Calculated properties

- In6P2As3Sb (space group P-4m2, #115), neutral Sb antisite on the As site (site 2 of 2), 24-atom cell, from the pure elements: PET-OMat-S (machine-learned potential) ΔE_f 0.43 eV